Calculated properties

slab model of the monoclinic ZrO2 (-101) surface (P21/c, free-standing, 8 cation layers), with 1 × (O replaced by 2 Cl) on each face per 35 Å² cell
functional: r²SCAN on r²SCAN+rVV10 geometries
remark: not checked against measurements
γ_surf (mean of both faces, relative to the crystal and free HCl and H2O at 0 K): 0.48 J/m2
E_form referenced to monoclinic P21/c bulk and free molecular HCl and H2O at 0 K: 131.5 meV per cation
total-energy change per oxygen atom of the bare film replaced by 2 Cl, with uptake of HCl and release of H2O (exothermic if negative): -2.184 eV
vacuum-level difference ΔE_vac between the two sides (absolute value): 0.00 eV

a free-standing (110) film of 4 cation layers cut from rutile (P42/mnm) TiO2, 2×1 cell, with 2 × (O replaced by NH) on each face per 38 Å² cell
functional: r²SCAN on r²SCAN+rVV10 geometries
remark: not checked against measurements
γ_surf (mean of both faces, relative to the crystal and free NH3 and H2O at 0 K): 1.50 J/m2
substitution energy relative to the clean slab, per O replaced by NH, with NH3 as reactant and H2O as by-product (negative if exothermic): 1.076 eV

freestanding (001)-oriented Hf0.5Zr0.5O2 thin film 6 cation layers thick, cut from the ferroelectric orthorhombic Pca2_1 phase, polar axis c, Hf and Zr in alternate planes, 1×2 cell, with 2 × (OH⁻ added on the positive face and H⁺ added on the negative face) per 53 Å² cell
functional: HSE06 on r²SCAN+rVV10 geometries
remark: not checked against measurements
γ_surf (mean of both faces, relative to the crystal and free H2O at 0 K): 1.12 J/m2
formation energy relative to monoclinic P21/c bulk and gas-phase H2O at 0 K: 375.0 meV per cation
parent-crystal ΔE vs. bulk monoclinic (P21/c): 67.1 meV per cation

slab model of the monoclinic HfO2 (-101) surface (P21/c, free-standing, 8 cation layers), at -3% biaxial strain, bare
functional: one-shot HSE06 on r²SCAN+rVV10 orbitals and geometries
remark: not checked against measurements
γ_surf (mean of both faces, relative to the equally strained crystal): 1.39 J/m2
energy relative to the unstrained bulk monoclinic (P21/c) phase: 422.1 meV per cation
bulk energy change from the unstrained monoclinic (P21/c) phase to the parent crystal at the slab's strain: 67.9 meV per cation

Al2Cu [No. 140], (1 1 1) slab, outer planes as cut: Al/Al2/Al/Cu2 at depths of 0.0/0.6/1.2/1.4 Å, axes: 6.0 × 6.0 × 4.9 Å
functional: r²SCAN+rVV10//rev-vdW-DF2
remark: not checked against measurements; in this method the crystal is unstable against its neighbouring phases
γ_surf (at mid-range chemical potentials): 1.45 J/m2